Cu2U3Se7 (P63)
functional: r²SCAN
barycentre of the filled part of the Se 4p band referenced to the valence band edge E<sub>v</sub>: -3.10 eV

Bi<sub>14</sub>O<sub>20</sub>(SeO<sub>4</sub>) (P1)
functional: r²SCAN shifted to the HSE06 gap
zero-frequency electronic refractive index: 2.25
electronic contribution to the dielectric constant: 5.04
index of refraction n for 589 nm light: 2.33
static electronic birefringence: 0.010
birefringence (λ = 589 nm): 0.010
ν<sub>d</sub>: 19

Pd<sub>4</sub>Sb (P-1)
functional: r²SCAN
mean atoms-in-molecules (AIM) basin volume for Pd: 16.0 Å3
mean atoms-in-molecules (AIM) basin volume for Sb: 16.5 Å3

CoV<sub>5</sub>O<sub>12</sub> (P1)
functional: r²SCAN+U
magnetization M: 0.3 μB/atom